## Ni2CdO4 (R-3m, rhombohedral)
r2SCAN results
formation energy from the elements: -1.1 eV atom⁻¹